First-principles data

crystal & space group & system & method & remark & result \\
\hline
Y₂OS₂ & P2₁/c & Y-site Cr, at (0.36, 0.55, 0.25) on a 4e lattice site & r2SCAN with HSE06 band edges & further charges may be stable & number of singly occupied orbitals in the +3 charge state 2; number of singly occupied orbitals in the +2 charge state 3; number of singly occupied orbitals in the 0 charge state 3; number of singly occupied orbitals in the -1 charge state 4; number of singly occupied orbitals in the -2 charge state 5 \\
KGeO(PO4) & Pna21 & Ga on Ge's site, site 4a at 0.13 0.5 0.56 & r2SCAN with HSE06 band edges & - & number of singly occupied orbitals in the +1 charge state 0.00; number of singly occupied orbitals in the 0 charge state 1; number of singly occupied orbitals in the -1 charge state 0.00 \\
NaZnPO₄ & P2₁/c & Na interstitial & r2SCAN with HSE06 band edges & further charges may be stable & number of singly occupied orbitals in the +1 charge state 0.00; number of singly occupied orbitals in the 0 charge state 1 \\
Mg₂TeS & P3m1 & Mg-site Mn, on the 1b lattice site, (x, y, z) = (1/3, 2/3, 0.44) & r2SCAN+rVV10 with HSE06 band edges & - & number of singly occupied orbitals in the +1 charge state 4; number of singly occupied orbitals in the 0 charge state 5 \\
Cu₆NbVTe₈ & P-42m & Te-site N, Wyckoff 4n, x = 0.25, y = 0.25, z = 0.37 & r2SCAN+rVV10 with HSE06 band edges & - & number of singly occupied orbitals in the 0 charge state 1; number of singly occupied orbitals in the -1 charge state 0.00 \\
Cs2Ni3S4 & P63/mmc & S vacancy, site 4e at 0 0 0.15 & r2SCAN+rVV10 with HSE06 band edges & - & number of singly occupied orbitals in the +1 charge state 1; number of singly occupied orbitals in the 0 charge state 0.00; number of singly occupied orbitals in the -1 charge state 1 \\
α-Si₃N₄ & P31c & Si-site C, 6c (0.08, 0.51, 0) & r2SCAN with HSE06 band edges & - & number of singly occupied orbitals in the 0 charge state 0.00; number of singly occupied orbitals in the -1 charge state 1; number of singly occupied orbitals in the -2 charge state 0.00 \\
Zn₃BeTe₄ & I-42m & Zn-site Fe, Wyckoff site 2a, x = 0, y = 0, z = 0 & r2SCAN+rVV10 with HSE06 band edges & - & number of singly occupied orbitals in the +1 charge state 5; number of singly occupied orbitals in the 0 charge state 4; number of singly occupied orbitals in the -1 charge state 3 \\
Li₂CN₂ & I4/mmm & Li-site Mg & r2SCAN with HSE06 band edges & further charges may be stable & number of singly occupied orbitals in the +1 charge state 0.00; number of singly occupied orbitals in the 0 charge state 1 \\
BaNdGaO4 & P212121 & V on Ga's site & r2SCAN with HSE06 band edges & - & number of singly occupied orbitals in the +2 charge state 0.00; number of singly occupied orbitals in the +1 charge state 1; number of singly occupied orbitals in the 0 charge state 2; number of singly occupied orbitals in the -2 charge state 2; number of singly occupied orbitals in the -3 charge state 3; number of singly occupied orbitals in the -4 charge state 4 \\
Pb2ZrTiO6 & R3m & Nb on Zr's site & r2SCAN with HSE06 band edges & - & number of singly occupied orbitals in the +1 charge state 0.00; number of singly occupied orbitals in the 0 charge state 1; number of singly occupied orbitals in the -1 charge state 2 \\
MgSnSb2 & I-42d & Nb on Sn's site & r2SCAN+rVV10 with HSE06 band edges & - & number of singly occupied orbitals in the +1 charge state 0.00; number of singly occupied orbitals in the 0 charge state 1; number of singly occupied orbitals in the -1 charge state 2 \\
Sc2Mo3O12 & Pbcn & Zr on Sc's site & r2SCAN with HSE06 band edges & further charges may be stable & number of singly occupied orbitals in the +1 charge state 0.00; number of singly occupied orbitals in the 0 charge state 1 \\
AgCu₂TaSe₄ & P-42m & Cu-site Mg & r2SCAN+rVV10 with HSE06 band edges & further charges may be stable & number of singly occupied orbitals in the +1 charge state 0.00; number of singly occupied orbitals in the 0 charge state 1 \\
Ba₂Si₃O₈ & P2₁ & Si-site P, Wyckoff site 2a, x = 0.15, y = 0.02, z = 0.39 & r2SCAN with HSE06 band edges & - & number of singly occupied orbitals in the +1 charge state 0.00; number of singly occupied orbitals in the 0 charge state 1; number of singly occupied orbitals in the -1 charge state 0.00 \\
wurtz-stannite Li₂CdSiS₄ & - & Si monovacancy & r2SCAN with HSE06 band edges & further charges may be stable & number of singly occupied orbitals in the +2 charge state 0.00; number of singly occupied orbitals in the +1 charge state 1; number of singly occupied orbitals in the 0 charge state 0.00; number of singly occupied orbitals in the -2 charge state 0.00; number of singly occupied orbitals in the -4 charge state 0.00 \\
P₂TeS₆ & R3 & S-site F, at (0, 0.68, 0.14) on the 9b Wyckoff position & r2SCAN+rVV10 with HSE06 band edges & - & number of singly occupied orbitals in the +1 charge state 0.00; number of singly occupied orbitals in the 0 charge state 1; number of singly occupied orbitals in the -1 charge state 0.00 \\
SrNb₄O₁₁ & P6₃22 & Sr monovacancy & r2SCAN with HSE06 band edges & further charges may be stable & number of singly occupied orbitals in the +2 charge state 2; number of singly occupied orbitals in the -2 charge state 0.00 \\
HfZr₃O₈ & P1 & Zr interstitial & r2SCAN with HSE06 band edges & further charges may be stable & number of singly occupied orbitals in the +4 charge state 0.00; number of singly occupied orbitals in the +2 charge state 0.00; number of singly occupied orbitals in the +1 charge state 1; number of singly occupied orbitals in the 0 charge state 0.00 \\
BaCl₂·H₂O & Pnma & O-site N & r2SCAN with HSE06 band edges & - & number of singly occupied orbitals in the +1 charge state 0.00; number of singly occupied orbitals in the 0 charge state 1; number of singly occupied orbitals in the -1 charge state 0.00 \\
Nb₃Sb₂Te₅ & I-43m & Sb monovacancy & r2SCAN with HSE06 band edges & - & number of singly occupied orbitals in the +1 charge state 0.00; number of singly occupied orbitals in the 0 charge state 1; number of singly occupied orbitals in the -1 charge state 0.00; number of singly occupied orbitals in the -2 charge state 1 \\
BaCuSF & P4/nmm & antisite S on the F sublattice & r2SCAN with HSE06 band edges & further charges may be stable & number of singly occupied orbitals in the 0 charge state 1; number of singly occupied orbitals in the -1 charge state 0.00 \\
SrTiO₃ & P4mm & antisite Ti on the Sr sublattice & r2SCAN with HSE06 band edges & further charges may be stable; By its imaginary polar vibration the perfect crystal would distort at 0 K, and these numbers are for the undistorted form & number of singly occupied orbitals in the +2 charge state 0.00; number of singly occupied orbitals in the +1 charge state 1 \\
Ca₄SiN₄ & P2₁/c & N interstitial & r2SCAN with HSE06 band edges & - & number of singly occupied orbitals in the +2 charge state 1; number of singly occupied orbitals in the +1 charge state 2; number of singly occupied orbitals in the 0 charge state 1; number of singly occupied orbitals in the -1 charge state 0.00 \\